Calculated properties

La<sub>2</sub>BiAs (space group P4/mmm), P = 2 GPa; r²SCAN; mean atomic volume 32.3 Å³/atom